DFT results

| formula | symmetry | case | functional | remark | result |
|---|---|---|---|---|---|
| adsorbate-free cubic-phase TaN(100) with structural distortion | - | Cl atom (bonded to Al) of intact adsorbed AlCl3, adsorption density 0.65 nm⁻² | r2SCAN on r2SCAN+rVV10 geometries | the thin slab distorts; the surface is metastable, as it has a lower form | atoms-in-molecules (AIM) charge on Cl in the ground state -0.82 e; Bader charge of Cl with the core hole (hole charge included) -0.05 e; Bader electron gain ΔN of the adsorbate in response to core ionization (overestimates the transferred charge) 0.36 |
| clean (0001)-oriented α-Al2O3 surface | - | Cl atom (bonded to Si, and to Al of the surface) of intact adsorbed SiMe3Cl, adsorption density 0.73 nm⁻² | r2SCAN on r2SCAN+rVV10 geometries | at best metastable, as a reacted form is lower | atoms-in-molecules (AIM) charge on Cl in the ground state -0.80 e; Bader charge of Cl with the core hole (hole charge included) -0.04 e; Bader electron gain ΔN of the adsorbate in response to core ionization (overestimates the transferred charge) 0.10 |
| monoclinic HfO2(-111) hydroxylated to 2.3 bridged and 2.3 terminal OH groups/nm² | - | Cl atom (in Cl5Si2; bonded to Si, and to Hf of the surface; one of 2 alike) of the adsorbed product of the step O-H* + Si2Cl6 → O-Si(SiCl3)Cl2* + HCl (SiCl3 = trichlorosilyl), adsorption density 0.76 nm⁻² | r2SCAN on r2SCAN+rVV10 geometries | the product may have lower forms | atoms-in-molecules (AIM) charge on Cl in the ground state -0.72 e; Bader charge of Cl with the core hole (hole charge included) -0.02 e; Bader electron gain ΔN of the adsorbate in response to core ionization (overestimates the transferred charge) 0.19; highest minus lowest initial-state Cl 2p3/2 core-level shift (CLS) among like atoms 0.20 eV |
| bare Cu(111) surface | - | Cl atom (in CH3Cl2Si; bonded to Si, and to Cu of the surface) of reacted SiMeCl3 (split into CH3Cl2Si (on Cu) and Cl (on Cu)), adsorption density 1.14 nm⁻² | r2SCAN on r2SCAN+rVV10 geometries | other products may be lower | atoms-in-molecules (AIM) charge on Cl in the ground state -0.72 e; Bader charge of Cl with the core hole (hole charge included) -0.08 e; Bader electron gain ΔN of the adsorbate in response to core ionization (overestimates the transferred charge) 0.60 |
| bare Mo(110) surface | - | Cl atom (bonded to 3 Mo of the surface) of reacted HCl (split into Cl (on Mo) and H (on Mo)), adsorption density 0.89 nm⁻² | r2SCAN on r2SCAN+rVV10 geometries | other products may be lower | atoms-in-molecules (AIM) charge on Cl in the ground state -0.64 e; Bader charge of Cl with the core hole (hole charge included) -0.12 e; Bader electron gain ΔN of the adsorbate in response to core ionization (overestimates the transferred charge) 0.48 |
| W | #229 | Cl bound to a monovacancy, Cl adjacent to 9 W | r2SCAN | - | Bader charge on Cl -0.78 e; Cl Bader volume 14.5 Å3 |
| bare TiN(100) | - | Cl atom (in Cl3Si; bonded to Si, and to Ti of the surface; one of 2 alike) of reacted SiCl4 (split into Cl3Si (on Ti) and Cl (on Ti)), coverage 0.86 per nm² | r2SCAN on r2SCAN+rVV10 geometries | other products may be lower | atoms-in-molecules (AIM) charge on Cl in the ground state -0.75 e; Bader charge of Cl with the core hole (hole charge included) -0.07 e; Bader electron gain ΔN of the adsorbate in response to core ionization (overestimates the transferred charge) 0.46 |
| bare Ru(0001) surface | - | Cl atom (in Cl3Mo; bonded to Mo, and to Ru of the surface; Cl-Mo 2.36 Å, Cl-surface Ru 2.57 Å) of the adsorbed product of the step MoCl4* → MoCl3* + Cl* (earlier: MoCl5 dissociates at its bond to Cl), adsorption density 0.99 nm⁻² | r2SCAN on r2SCAN+rVV10 geometries | the product may have lower forms | atoms-in-molecules (AIM) charge on Cl in the ground state -0.54 e; Bader charge of Cl with the core hole (hole charge included) -0.03 e; Bader electron gain ΔN of the adsorbate in response to core ionization (overestimates the transferred charge) 0.74 |
| p(2×2) asymmetric-dimer reconstruction of clean Si(100) | - | Cl atom (in Cl2OW; bonded to W; one of 2 alike) of reacted WOCl4 (split into Cl2OW (on Si) and 2 × Cl (on Si)), adsorption density 0.85 nm⁻² | r2SCAN on r2SCAN+rVV10 geometries | other products may be lower | atoms-in-molecules (AIM) charge on Cl in the ground state -0.48 e |
| bare Al(111) surface | - | Cl atom (bonded to Al of the surface) of reacted SiH2Cl2 (split into ClH2Si (on Al) and Cl (on Al)), adsorption density 0.91 nm⁻² | r2SCAN on r2SCAN+rVV10 geometries | other products may be lower | atoms-in-molecules (AIM) charge on Cl in the ground state -0.82 e; Bader charge of Cl with the core hole (hole charge included) -0.11 e; Bader electron gain ΔN of the adsorbate in response to core ionization (overestimates the transferred charge) 0.38 |
| amorphous SiO2 with 4.1 F atoms/nm² | - | Cl atom (bonded to Si of the surface) of reacted BCl3 (split into BCl2 (on O) and Cl (on Si)), adsorption density 0.69 nm⁻² | r2SCAN on r2SCAN+rVV10 geometries | one small patch, and a learned potential made the glass; the surface is metastable, as it has a lower form; other products may be lower | atoms-in-molecules (AIM) charge on Cl in the ground state -0.74 e; Bader charge of Cl with the core hole (hole charge included) 0.04 e; Bader electron gain ΔN of the adsorbate in response to core ionization (overestimates the transferred charge) 0.20 |
| (2×1)-reconstructed Si0.5Ge0.5(100) with each dimer atom capped by a single H | - | Cl atom (in Cl2Si; bonded to Si; one of 2 alike) of reacted SiCl2 (inserted into a surface Ge-Si bond), adsorption density 0.82 nm⁻² | r2SCAN on r2SCAN+rVV10 geometries | one random arrangement of the alloy; other products may be lower | atoms-in-molecules (AIM) charge on Cl in the ground state -0.75 e; Bader charge of Cl with the core hole (hole charge included) -0.02 e; Bader electron gain ΔN of the adsorbate in response to core ionization (overestimates the transferred charge) 0.61 |
| bare Rh(111) | - | Cl atom (in Cl3Si; bonded to Si) of reacted SiCl4 (split into Cl3Si (on Rh) and Cl (on Rh)), coverage 1.01 per nm² | r2SCAN on r2SCAN+rVV10 geometries | other products may be lower | atoms-in-molecules (AIM) charge on Cl in the ground state -0.73 e; Bader charge of Cl with the core hole (hole charge included) -0.05 e; Bader electron gain ΔN of the adsorbate in response to core ionization (overestimates the transferred charge) 0.78 |
| one additional Cl atom incorporated in an amorphous Ta4N5 matrix | - | in one cell, at the most stable site, with nearby atoms Ta 2.40, Ta 2.50, N 2.52, Ta 2.52, N 2.69, N 2.72, Ta 2.82, Ta 2.95 Å away | r2SCAN | a most stable site has a host atom moved to another place, and a lower one may have been missed; a learned potential made the glass | Cl Bader charge -0.74 e; approximate partial atomic volume of chlorine 6.5 Å3; displacement of the most displaced host atom (N) 1.53 Å |
| 2H-MoS2 | #194 | O–Cl complex (OS–ClS), 2H polytype, at the measured lattice, charge +1, atom: Cl with 3 Mo at 2.48 Å, 1 O at 2.74 Å and 6 S at 3.18 Å, part of the defect | r2SCAN | - | QTAIM atomic charge of Cl in the ground state -0.48 e |
| bare MgO(100) surface | - | Cl atom (bonded to Si; one of 3 alike) of intact adsorbed Si2Cl6, adsorption density 0.71 nm⁻² | r2SCAN on r2SCAN+rVV10 geometries | a bond of the surface opens | atoms-in-molecules (AIM) charge on Cl in the ground state -0.76 e; Bader charge of Cl with the core hole (hole charge included) -0.02 e; Bader electron gain ΔN of the adsorbate in response to core ionization (overestimates the transferred charge) 0.10; highest minus lowest initial-state Cl 2p3/2 core-level shift (CLS) among like atoms 0.06 eV |
| Ni3Al | #221 | Cl bound to the Al vacancy, Cl adjacent to 12 Ni | r2SCAN | run without spin, though r2SCAN would give the crystal moments | Bader charge on Cl -0.54 e; Cl Bader volume 13.7 Å3 |
| bare Ir(111) surface | - | Cl atom (bonded to B) of intact adsorbed BCl3, adsorption density 0.98 nm⁻² | r2SCAN on r2SCAN+rVV10 geometries | at best metastable, as a reacted form is lower | atoms-in-molecules (AIM) charge on Cl in the ground state -0.70 e; Bader charge of Cl with the core hole (hole charge included) -0.02 e; Bader electron gain ΔN of the adsorbate in response to core ionization (overestimates the transferred charge) 0.60 |
| bare NiSi(010), in the setting Pnma, whose b is the shortest axis | - | Cl atom (in Cl2HSi; bonded to Si) of reacted SiHCl3 (split into Cl2HSi (on Ni and Si) and Cl (on Si)), coverage 0.89 per nm² | r2SCAN on r2SCAN+rVV10 geometries | the thin slab distorts; the surface is metastable, as it has a lower form; other products may be lower | atoms-in-molecules (AIM) charge on Cl in the ground state -0.75 e; Bader charge of Cl with the core hole (hole charge included) -0.05 e; Bader electron gain ΔN of the adsorbate in response to core ionization (overestimates the transferred charge) 0.57 |
| bare anatase TiO2(101) | - | Cl atom (bonded to Ti of the surface) of the adsorbed product of the step HfCl4 → HfCl3* + Cl*, coverage 0.86 per nm² | r2SCAN on r2SCAN+rVV10 geometries | the product may have lower forms | atoms-in-molecules (AIM) charge on Cl in the ground state -0.51 e; Bader charge of Cl with the core hole (hole charge included) 0.10 e; Bader electron gain ΔN of the adsorbate in response to core ionization (overestimates the transferred charge) 0.33 |
| β-Si3N4(0001) with 6.0 OH and 6.0 NH per nm² | - | Cl atom (in Cl3Hf; bonded to Hf; one of 3 alike) of the adsorbed product of the step O-H* + HfCl4 → O-HfCl3* + HCl, coverage 0.67 per nm² | r2SCAN on r2SCAN+rVV10 geometries | the surface is metastable, as it has a lower form; the product may have lower forms | atoms-in-molecules (AIM) charge on Cl in the ground state -0.60 e; Bader charge of Cl with the core hole (hole charge included) 0.12 e; Bader electron gain ΔN of the adsorbate in response to core ionization (overestimates the transferred charge) 0.13; highest minus lowest initial-state Cl 2p3/2 core-level shift (CLS) among like atoms 0.17 eV |
| bare wurtzite ZnO(10-10) surface | - | Cl atom (bonded to 2 Zn of the surface) of the adsorbed product of the step MoO2Cl2 → MoO2Cl* + Cl*, adsorption density 0.75 nm⁻² | r2SCAN on r2SCAN+rVV10 geometries | the product may have lower forms | atoms-in-molecules (AIM) charge on Cl in the ground state -0.58 e; Bader charge of Cl with the core hole (hole charge included) 0.07 e; Bader electron gain ΔN of the adsorbate in response to core ionization (overestimates the transferred charge) 0.31 |
| bare amorphous InGaZnO4 | - | Cl atom (bonded to Ga of the surface) of reacted SiHCl3 (split into Cl2HSi (on O and Zn) and Cl (on Ga)), coverage 0.86 per nm² | r2SCAN on r2SCAN+rVV10 geometries | one small patch, and a learned potential made the glass; other products may be lower | atoms-in-molecules (AIM) charge on Cl in the ground state -0.58 e; Bader charge of Cl with the core hole (hole charge included) 0.12 e; Bader electron gain ΔN of the adsorbate in response to core ionization (overestimates the transferred charge) 0.27 |
| bare RuAl(110) | - | Cl atom (bonded to Al and 2 Ru of the surface; one of 2 alike) of reacted NbCl5 (split into Cl3Nb (on Al and Ru) and 2 × Cl (on Al and Ru)), coverage 1.00 per nm² | r2SCAN on r2SCAN+rVV10 geometries | other products may be lower | atoms-in-molecules (AIM) charge on Cl in the ground state -0.61 e; Bader charge of Cl with the core hole (hole charge included) -0.10 e; Bader electron gain ΔN of the adsorbate in response to core ionization (overestimates the transferred charge) 0.58 |
| bare NiAl(110) surface | - | Cl atom (bonded to Si; one of 2 alike) of intact adsorbed SiH2Cl2, adsorption density 1.08 nm⁻² | r2SCAN on r2SCAN+rVV10 geometries | partly dissociated, with a bond stretched by over 18% | atoms-in-molecules (AIM) charge on Cl in the ground state -0.75 e; Bader charge of Cl with the core hole (hole charge included) -0.07 e; Bader electron gain ΔN of the adsorbate in response to core ionization (overestimates the transferred charge) 0.67 |
| clean Si-Co-Si trilayer-terminated CoSi2(111) | - | Cl atom (bonded to Mo, and to Si of the surface) of intact adsorbed MoO2Cl2, adsorption density 0.91 nm⁻² | r2SCAN on r2SCAN+rVV10 geometries | partly dissociated, with a bond stretched by over 18% | atoms-in-molecules (AIM) charge on Cl in the ground state -0.69 e; Bader charge of Cl with the core hole (hole charge included) -0.06 e; Bader electron gain ΔN of the adsorbate in response to core ionization (overestimates the transferred charge) 0.55 |
| bare GaN(10-10) surface | - | Cl atom (bonded to Ga of the surface) of the adsorbed product of the step HfCl4 → HfCl3* + Cl*, adsorption density 1.01 nm⁻² | r2SCAN on r2SCAN+rVV10 geometries | the product may have lower forms | atoms-in-molecules (AIM) charge on Cl in the ground state -0.62 e; Bader charge of Cl with the core hole (hole charge included) 0.07 e; Bader electron gain ΔN of the adsorbate in response to core ionization (overestimates the transferred charge) 0.25 |
| gaseous germanium tetrachloride (GeCl4) | - | Cl atom (bonded to Ge; one of 4 alike), isolated molecule | r2SCAN on r2SCAN+rVV10 geometries | - | atoms-in-molecules (AIM) charge on Cl in the ground state -0.48 e; Bader charge of Cl with the core hole (hole charge included) 0.17 e |
| NH2-terminated AlN(0001) with NH3 replacing NH2 on one in four of the top Al atoms | - | Cl atom (no bond to the surface; accepting 3 H bonds from N) of reacted HCl (split into Cl (with no bond to the surface) and H (on N)), adsorption density 1.00 nm⁻² | r2SCAN on r2SCAN+rVV10 geometries | the slab has an unscreened polarization field; other products may be lower | atoms-in-molecules (AIM) charge on Cl in the ground state -0.78 e; Bader charge of Cl with the core hole (hole charge included) 0.04 e; Bader electron gain ΔN of the adsorbate in response to core ionization (overestimates the transferred charge) 0.18 |
| Ta | #229 | Cl bound to a monovacancy, Cl adjacent to 5 Ta | r2SCAN | - | Bader charge on Cl -0.97 e; Cl Bader volume 17.1 Å3 |
| bare C54-TiSi2(001) | - | Cl atom (in Cl3Ti; bonded to Ti, and to Ti of the surface; one of 3 alike) of reacted TiCl4 (split into Cl3Ti (on Si and Ti) and Cl (on Ti)), coverage 0.64 per nm² | r2SCAN on r2SCAN+rVV10 geometries | the thin slab distorts; the surface is metastable, as it has a lower form; other products may be lower | atoms-in-molecules (AIM) charge on Cl in the ground state -0.69 e; Bader charge of Cl with the core hole (hole charge included) -0.07 e; Bader electron gain ΔN of the adsorbate in response to core ionization (overestimates the transferred charge) 0.60; highest minus lowest initial-state Cl 2p3/2 core-level shift (CLS) among like atoms 0.35 eV |